Simulation summary

Tl2Ti2AsPSe10 (#8), nanosheet, 1 monolayer | DFT (LDA) | cleavage energy 0.3 J/m2
Pt3SSe5 (#8), nanosheet, 1 monolayer | PBE+D3(BJ) | cleavage energy 0.6 J/m2
ZrSe3 (P21/m), sheet, 1 layer | r²SCAN+D3(BJ) | cleavage energy 0.4 J/m2
HfPt2S6 (#12), nanosheet, 2-layer slab | PET-MAD-S 1.6+D3(BJ) (machine-learned potential) | cleavage energy 0.4 J/m2
GST-124 (#160), nanosheet, 1 monolayer | DFT (LDA) | cleavage energy 0.4 J/m2
Janus SnSSe (#156), nanosheet, 4-layer slab | MACE-MPA-0+D3(BJ) (machine-learned potential) | cleavage energy 0.4 J/m2
platinum disulphide (#164), nanosheet, 1 monolayer | DFT-PBE (remark: doubtful: it includes the strain energy of another functional's geometry) | cleavage energy -0.2 J/m2
TaSnSe4 (#10), nanosheet, 1 monolayer | r²SCAN+rVV10 | cleavage energy 0.3 J/m2
Bi2Sb4Te9 (C2/m), sheet, 1 layer | PET-OMat-S+D3(BJ) (machine-learned potential) | cleavage energy 0.4 J/m2
Sb4Se3Te3 (Pm), sheet, 2 layers | MACE-MPA-0+D3(BJ) (machine-learned potential) | cleavage energy 0.5 J/m2
BiGaCS (#160), nanosheet, 3-layer slab | SevenNet-l3i5+D3(BJ) (machine-learned potential) | cleavage energy 0.4 J/m2
InAl2GaSe6 (Cm), sheet, 2 layers | PET-OMAD-S+D3(BJ) (machine-learned potential) | cleavage energy 0.7 J/m2
cadmium dichloride (#166), nanosheet, 5-layer slab | PET-MAD-S 1.6+D3(BJ) (machine-learned potential) | cleavage energy 0.2 J/m2
PAsO4 (Pnma), sheet, 1 layer | rev-vdW-DF2 | cleavage energy 0.8 J/m2
Sb4SSeTe4 (#12), nanosheet, 2-layer slab | PET-OMat-S+D3(BJ) (machine-learned potential) | cleavage energy 0.4 J/m2
W2Se3Te (#12), nanosheet, 2-layer slab | MACE-MPA-0+D3(BJ) (machine-learned potential) | cleavage energy 0.6 J/m2